At the r2SCAN level, Mo₈Ta (I4/mmm) (+1.5% (100) biaxial strain, out-of-plane dimension fixed) shows a density of states N(E) averaged over approximately EF ± 0.2 eV of 0.526 states/eV per atom, an energy difference ΔE with respect to the unstrained lattice of 12.97 meV/atom and a half-trace of the in-plane stress tensor (compression negative) of 8.826 GPa.
According to v2-sregTM, Ga₅MnFe₄ (P4/mmm) has a density of states N(E) averaged over approximately EF ± 0.2 eV of 0.936 states/eV per atom, an electron spin polarization in an energy window around EF of -68.01 % and a largest on-site spin moment of 2.353 Bohr magnetons.
According to WC, Ba₂SeH₂ (I4/mmm) (uniaxial strain ∥ [100]: -1.6%) (remark: doubtful) has a direction-averaged hole mass mh (harmonic mean) of 1.916 mₑ.
At the PBEsol level, Co5PtCu (I4mm) (+1.5% shear strain between [110] and [001]) shows a density of states N(E) averaged over approximately EF ± 0.2 eV of 1.023 states/eV per atom, an electron spin polarization in an energy window around EF of -65.73 %, a largest on-site spin moment of 1.723 Bohr magnetons, an energy difference ΔE with respect to the unstrained lattice of 1.233 meV/atom and a shear stress τ of 2.327 GPa.
According to HSE06+D3(BJ), SnTaHfSe₆ (Cm) (under an applied pressure of 1.5 GPa) has a calculated Eg of 0.00 eV.
At the r2SCAN level, BiBa₂Br (R3̄m) (-3% (0001) biaxial strain) shows an energy difference ΔE with respect to the unstrained lattice of 10.41 meV/atom and a half-trace of the in-plane stress tensor (compression negative) of -1.258 GPa.
According to SOGGA, strontium iron niobate (Sr₂FeNbO₆) (C2/m) (remark: not the ground state) has a density of states N(E) averaged over approximately EF ± 0.2 eV of 0.199 states/eV per atom, an electron spin polarization in an energy window around EF of 14.18 % and a largest on-site spin moment of 3.891 Bohr magnetons.
At the PBEsol level, Ga5InP4Sb2 (Pmm2) shows a mean atomic volume of 23.6 Å³ per atom.
At the PBEsol level, Rb2PbHfSe4 (P2/m) (on the lattice of K2PbHfSe4) shows a bulk modulus K of 48 GPa.
At the PBEsol level, Al₃InP₄ (P4̄m2) (remark: doubtful) shows a CBM effective mass of 0.33 mₑ.
According to r2SCAN0, C₃Si₃N₈ (P6̄) has a calculated Eg of 4.81 eV.
According to HSE06, Zr₂Ba₂S₅ (P4/mmm) (remark: doubtful: it includes the strain energy of another functional's geometry) has a formation enthalpy of -1.90 eV atom⁻¹.